alpha-quartz silica, H–F defect pair (H_{i}–F_{O}), spin-polarized, total moment 1 μB at charge state +1 and 0 μB at charge state 0; r²SCAN (remark: one charge is never the lowest (negative U); one vibration describes it poorly; from an extrapolated curve; such values missed their lab check); Huang Rhys factor (charge +1, from the geometry of charge 0): 41